With DFT-r2SCAN, we obtain for Cu3Zn (No. 221) a density of 8.93 g/cm^3, an energy relative to competing phases of -5 meV/atom, a cohesive energy of the solid of 3.36 eV per atom and a DOS(EF) of 0.28 per eV per atom. Calculations on WO3 (tungstic oxide) (No. 221) with r2SCAN+U yield a density of 7.03 g/cm^3 and an energy relative to competing phases of 38 meV/atom. In experiments on WO3 (monoclinic, P21/c), the density is 7.2 g/cm³. Calculations on ZnSb2 (No. 15) with DFT-r2SCAN yield a density of 5.62 g/cm^3, an energy relative to competing phases of -43 meV/atom and a cohesive energy of the solid of 2.28 eV per atom. Calculations on ordered AuSbTe0.5Se0.5 (No. 9) with r2SCAN+rVV10 yield a density of 8.98 g/cm^3 and a cohesive energy of the solid of 3.17 eV per atom. With DFT-r2SCAN, we obtain for ZnThF6 (R-3m) a density of 7.24 g/cm^3, an energy relative to competing phases of 166 meV/atom and a cohesive energy of the solid of 5.16 eV per atom. Calculations on GeO2 (germanium oxide) (No. 141) with DFT-PBEsol yield a density of 5.51 g/cm^3 and an energy relative to competing phases of 72 meV/atom. In experiments on GeO2 (amorphous), the density is 3.64 g/cm³. With DFT-r2SCAN, we obtain for LiVO3 (lithium metavanadate) (No. 161) a density of 3.73 g/cm^3, an energy relative to competing phases of 26 meV/atom and a cohesive energy of the solid of 5.46 eV per atom. In the lab, LiVO3 (monoclinic, C2/c) shows a density of 3.0005 g/cm³. With DFT-r2SCAN, we obtain for BaMg(TeO3)2 (No. 62) a density of 5.49 g/cm^3 and a cohesive energy of the solid of 4.54 eV per atom.